First-principles data

compound	space group	case	method	lowest optical phonon at the zone centre (negative if imaginary) [cm⁻¹]
HfSi₃C₂Ge₂	R3m	-	PET-OMat-S (machine-learned potential)	40.08
In₃AsSb₂	Imm2	-	vdW-DF-C09	35.07
InGaP2	P3m1	+5.4% shear strain between [1-100] and [11-20]	PET-OMat-S (machine-learned potential)	61.21
KCdCl₃	Pm3̄m	-	PBE	-27.89